Computed values

Compound	Symmetry	System	Theory	Result
ScSbTe3	-	sheet	DFT (r2SCAN)	orientationally averaged effective hole mass (harmonic average) 0.327 m0
niobium monophosphide	P-6m2, #187	-	PW91	electronic density of states near the Fermi level (within about 0.2 eV) 0.277 states/eV per atom
ZrHf<sub>2</sub>TiSe<sub>8</sub>	C222, #21	-	DFT-PBE	formation energy -1.11 eV/atom
HfTi<sub>5</sub>N<sub>6</sub>	P-1, #2	-2.4% biaxial strain in the (100) plane	GFN1-xTB (tight binding)	E<sub>strain</sub> 13.89 meV atom⁻¹; average in-plane normal stress (+ tensile, − compressive) -11.52 GPa